Computed values

At the r2SCAN+rVV10 with HSE06 band edges level, the GeSe(100) [Pnma]/XeF2(110) [I4/mmm] heterojunction shows a valence band offset (GeSe relative to XeF2) of 2.96 eV and a conduction band offset (GeSe relative to XeF2) of 0.411 eV. According to r2SCAN+rVV10 with HSE06 band edges, the Nb2O5(100) [C2/c]/TlF(100) [Pbcm] heterojunction has a valence band offset (Nb2O5 relative to TlF) of -0.875 eV and a conduction band offset (Nb2O5 relative to TlF) of -0.263 eV. At the r2SCAN+rVV10 with HSE06 band edges level, Fm-3m SrS(100) on Fm-3m LuN(100) shows a valence band offset (SrS relative to LuN) of -1.57 eV and a conduction band offset (SrS relative to LuN) of 0.786 eV. At the r2SCAN+rVV10 with HSE06 band edges level, the Rh2O3(100) [Pbcn]/Cu2ZnSnS4(100) [I-4] heterojunction shows a valence band offset (Rh2O3 relative to Cu2ZnSnS4) of -0.391 eV and a conduction band offset (Rh2O3 relative to Cu2ZnSnS4) of 0.842 eV. According to r2SCAN+rVV10 with HSE06 band edges, the K2PtCl6(110) [Fm-3m]/BaTiO3(110) [P4mm] heterojunction has a valence band offset (K2PtCl6 relative to BaTiO3) of -1.22 eV and a conduction band offset (K2PtCl6 relative to BaTiO3) of -1.58 eV. At the r2SCAN+rVV10 with HSE06 band edges level, C2/c LiTa3O8(110) on Pnma Ca2Si(011), fit 2 shows a valence band offset (LiTa3O8 relative to Ca2Si) of -4.65 eV and a conduction band offset (LiTa3O8 relative to Ca2Si) of -0.422 eV. According to r2SCAN+rVV10 with HSE06 band edges, the AlTaO4(010) [Pbcn]/FeF2(001) [P4_2/mnm] heterojunction has a valence band offset (AlTaO4 relative to FeF2) of -1.48 eV and a conduction band offset (AlTaO4 relative to FeF2) of -0.209 eV. According to r2SCAN+rVV10 with HSE06 band edges, the Nd2O2Se(01-11) [P-3m1]/SnO2(100) [P4_2/mnm] heterojunction (remark: 4f levels left out) has a valence band offset (Nd2O2Se relative to SnO2) of 2.86 eV and a conduction band offset (Nd2O2Se relative to SnO2) of 2.99 eV. At the r2SCAN+rVV10 with HSE06 band edges level, the Ba4As2O(101) [I4/mmm]/InF3(0001) [R-3c] heterojunction shows a valence band offset (Ba4As2O relative to InF3) of 6.20 eV and a conduction band offset (Ba4As2O relative to InF3) of 0.893 eV. According to r2SCAN+rVV10 with HSE06 band edges, the K2PdCl6(111) [Fm-3m]/ZnO(0001)B [P6_3mc] heterojunction, lattice match 2 has a valence band offset (K2PdCl6 relative to ZnO) of -0.926 eV and a conduction band offset (K2PdCl6 relative to ZnO) of -1.31 eV. According to r2SCAN+rVV10 with HSE06 band edges, Fm-3m PbS(100) on P63mc AlN(10-10) has a valence band offset (PbS relative to AlN) of 1.99 eV and a conduction band offset (PbS relative to AlN) of -3.21 eV. According to r2SCAN+rVV10 with HSE06 band edges, C2/m As2Te3(001) on R-3m SmSI(0001) (remark: 4f levels left out) has a valence band offset (As2Te3 relative to SmSI) of 1.92 eV and a conduction band offset (As2Te3 relative to SmSI) of -0.595 eV. According to r2SCAN+rVV10 with HSE06 band edges, R3c LiNbO3(11-20) on P42/mnm GeO2(100) has a valence band offset (LiNbO3 relative to GeO2) of -0.861 eV and a conduction band offset (LiNbO3 relative to GeO2) of 0.425 eV. At the r2SCAN+rVV10 with HSE06 band edges level, the GaP(110) [F-43m]/ZnSiN2(010) [Pna2_1] heterojunction shows a valence band offset (GaP relative to ZnSiN2) of 1.58 eV and a conduction band offset (GaP relative to ZnSiN2) of -1.09 eV. According to r2SCAN+rVV10 with HSE06 band edges, P212121 GeF2(100) on Pnma NdRhO3(100) (remark: 4f levels left out) has a valence band offset (GeF2 relative to NdRhO3) of -0.723 eV and a conduction band offset (GeF2 relative to NdRhO3) of 2.16 eV. At the r2SCAN+rVV10 with HSE06 band edges level, the LiTaO3(11-20) [R3c]/IrF3(11-20) [R-3c] heterojunction shows a valence band offset (LiTaO3 relative to IrF3) of -2.21 eV and a conduction band offset (LiTaO3 relative to IrF3) of -0.192 eV. According to r2SCAN+rVV10 with HSE06 band edges, the TmN(100) [Fm-3m]/GaO2H(100) [Pnma] heterojunction (remark: 4f levels left out) has a valence band offset (TmN relative to GaO2H) of 4.21 eV and a conduction band offset (TmN relative to GaO2H) of -0.377 eV. At the r2SCAN+rVV10 with HSE06 band edges level, P4/nmm CaHCl(001) on P4/nmm BiOI(001), fit 2 shows a valence band offset (CaHCl relative to BiOI) of -0.191 eV and a conduction band offset (CaHCl relative to BiOI) of 2.72 eV. According to r2SCAN+rVV10 with HSE06 band edges, the SiGe(110) [F-43m]/CuInSe2(110) [I-42d] heterojunction has a valence band offset (SiGe relative to CuInSe2) of 0.409 eV and a conduction band offset (SiGe relative to CuInSe2) of 0.676 eV. At the r2SCAN+rVV10 with HSE06 band edges level, the Ca2SnO4(101) [Pbam]/GaAs(110) [F-43m] heterojunction shows a valence band offset (Ca2SnO4 relative to GaAs) of -2.74 eV and a conduction band offset (Ca2SnO4 relative to GaAs) of 0.427 eV. According to r2SCAN+rVV10 with HSE06 band edges, I4/mmm Rb2HgO2(001) on Fm-3m CaS(100) has a valence band offset (Rb2HgO2 relative to CaS) of -1.68 eV and a conduction band offset (Rb2HgO2 relative to CaS) of -1.68 eV. According to r2SCAN+rVV10 with HSE06 band edges, the KTaO3(110) [Pm-3m]/Pb2O3(100) [P2_1/c] heterojunction has a valence band offset (KTaO3 relative to Pb2O3) of -1.46 eV and a conduction band offset (KTaO3 relative to Pb2O3) of -0.0225 eV. At the r2SCAN+rVV10 with HSE06 band edges level, the InSe(0001) [R3m]/BaZnOS(011) [Cmcm] heterojunction shows a valence band offset (InSe relative to BaZnOS) of -0.577 eV and a conduction band offset (InSe relative to BaZnOS) of -2.83 eV. According to r2SCAN+rVV10 with HSE06 band edges, Fm-3m K2SiF6(111) on R-3 MgPdF6(0001) has a valence band offset (K2SiF6 relative to MgPdF6) of -0.126 eV and a conduction band offset (K2SiF6 relative to MgPdF6) of 5.84 eV. According to r2SCAN+rVV10 with HSE06 band edges, the GeTe(110) [Fm-3m]/BaTe2(101) [I4/mcm] heterojunction has a valence band offset (GeTe relative to BaTe2) of 0.248 eV and a conduction band offset (GeTe relative to BaTe2) of -0.551 eV. At the r2SCAN+rVV10 with HSE06 band edges level, the ZnSnAs2(100) [I-42d]/CuAlO2(10-10) [P6_3/mmc] heterojunction shows a valence band offset (ZnSnAs2 relative to CuAlO2) of 1.51 eV and a conduction band offset (ZnSnAs2 relative to CuAlO2) of -1.35 eV. At the r2SCAN+rVV10 with HSE06 band edges level, the RuSi(110) [P2_13]/SiGe(110) [F-43m] heterojunction shows a valence band offset (RuSi relative to SiGe) of -0.00987 eV and a conduction band offset (RuSi relative to SiGe) of -0.322 eV. According to r2SCAN+rVV10 with HSE06 band edges, the BN(0001) [P6_3/mmc]/Mg3Sb2(10-11) [P-3m1] heterojunction has a valence band offset (BN relative to Mg3Sb2) of -3.63 eV and a conduction band offset (BN relative to Mg3Sb2) of 1.37 eV. At the r2SCAN+rVV10 with HSE06 band edges level, the GeO2(101) [P4_2/mnm]/BeO(10-10) [P6_3mc] heterojunction shows a valence band offset (GeO2 relative to BeO) of 0.609 eV and a conduction band offset (GeO2 relative to BeO) of -5.24 eV. According to r2SCAN+rVV10 with HSE06 band edges, Fm-3m Na2Te(111) on P63/mmc BN(0001) has a valence band offset (Na2Te relative to BN) of 2.62 eV and a conduction band offset (Na2Te relative to BN) of -0.178 eV. According to r2SCAN+rVV10 with HSE06 band edges, Pnma LaLuO3(100) on R-3m NaYS2(10-14), fit 2 has a valence band offset (LaLuO3 relative to NaYS2) of -1.19 eV and a conduction band offset (LaLuO3 relative to NaYS2) of 2.18 eV. At the r2SCAN+rVV10 with HSE06 band edges level, the CaZn2As2(0001) [P-3m1]/DyCl3(001) [Cmcm] heterojunction (remark: 4f levels left out) shows a valence band offset (CaZn2As2 relative to DyCl3) of 4.43 eV and a conduction band offset (CaZn2As2 relative to DyCl3) of 0.864 eV.